- InGa$_{3}$Se$_{2}$S$_{2}$ [P3m1], selenium-site phosphorus (site 1 of 2), 1 in every 8 substituted: PBE+D3(BJ) (remark: doubtful: the moment doesn't fit the electron count, so bands are partly filled on this k-mesh) calculated gap between filled and empty levels 0.000 eV
- Ga2AlInO6 [R3]: GW (G₀W₀@PBE) calculated band gap 4.4 eV
- B$_{2}$NP (11$\bar{2}$0) [P3m1], 10.1 Å thick: PBEsol mean distance to the nearest neighbour 1.634 Å, distance between the film's outermost nuclei 9.421 Å, shortest distance between two atoms 1.446 Å
- BaTl$_{2}$ [P6$_{3}$/mmc]: PBEsol (remark: doubtful) density of states within about 0.2 eV of the Fermi level 0.181 states/eV per atom
- Mo$_{2}$SSe$_{3}$ [P3m1], neutral sulfur self-interstitial, 24-atom supercell, elemental reference states: PBE+D3(BJ) defect formation energy 2.7 eV
- Rh$_{3}$Co$_{2}$Al$_{5}$ (100) [C2/m], 18.0 Å thick: PBE density of states within about 0.2 eV of the Fermi level 0.400 states/eV per atom
- ditantalum silicide (101) [I4/mcm], 9.7 Å thick: r2SCAN work function 4.0 eV
- BeZnGe2As2P2 [C2]: mBJ (remark: doubtful) mean electron mass 0.51 m_e
- FeCo$_{5}$ [P$\bar{6}$m2]: MACE-MPA-0 (machine-learned potential) volume 11 Å³/atom
- Cd$_{2}$Zn$_{2}$SnGeO$_{8}$ [Pmm2]: PBEsol density 6.497 g/cm³, mean distance to the nearest neighbour 1.992 Å, lattice constant a 3.192 Å, lattice constant b 6.115 Å, lattice constant c 8.838 Å, mean distance from Sn to its 6 nearest neighbours 2.103 Å
- Ba3Al3SiGe2 [R32]: MACE-MPA-0 (machine-learned potential) volume 28 Å³/atom
- LaSO [Cmce], (110) surface, 8.0 Å film: SevenNet-l3i5 (machine-learned potential) surface energy 0.8 J/m2
- barium titanium sulfide [Pm], neutral titanium self-interstitial, 30-atom supercell, elemental reference states: PBE defect formation energy -0.3 eV
- CdZnSeTe [P1]: PBEsol calculated gap between filled and empty levels 0.157 eV
- ScSb3Se2Te4 [Pm]: PET-MAD-S 1.6+D3(BJ) (machine-learned potential) bulk modulus 27 GPa
- ferric oxide (10$\bar{1}$1) [R$\bar{3}$c], 5.8 Å thick: vdW-DF-C09 (remark: doubtful: it includes the strain energy of another functional's geometry) surface energy 2.1 J/m2; vs expt.: Fe2O3 (haematite, R-3c): mean surface energy = 1.357 J/m² (surface free energy in vacuo)
- GeBi$_{2}$Te$_{4}$ [R3m]: MS2 (remark: doubtful) mean electron mass 0.12 m_e
- pyrite-type tin dioxide (001) [Pa$\bar{3}$], 10.2 Å thick: PBEsol electron affinity 6.7 eV; vs expt.: SnO2 (P42/mnm): electron affinity = 4.8 eV
- GeBiSbSe$_{4}$ [R3m]: rev-vdW-DF2 lattice constant a 4.064 Å, lattice constant c 39.04 Å, density 6.415 g/cm³, mean distance to the nearest neighbour 2.823 Å, mean spacing of the layers 13.01 Å
- Zr$_{2}$HfTiO$_{8}$ [Immm], neutral hafnium antisite on the zirconium site, 36-atom supercell, elemental reference states: revPBE (remark: doubtful: it includes the strain energy of another functional's geometry) defect formation energy -0.1 eV
- ferroelectric sodium nitrite (110), 11.9 Å thick: PBEsol electron affinity 3.2 eV
- MoW$_{3}$ [Fm$\bar{3}$m]: RPBE (remark: doubtful: it includes the strain energy of another functional's geometry) energy of mixing from Mo and W in the Im-3m structure 3.380 meV/atom
- CoNiGeSi [P4mm]: PBE (remark: doubtful: it includes the strain energy of another functional's geometry) energy of formation -0.3 eV/atom
- Nb$_{2}$AsP (010) [Imm2], 3.4 Å thick: optB88-vdW (remark: doubtful: it includes the strain energy of another functional's geometry) surface energy 1.9 J/m2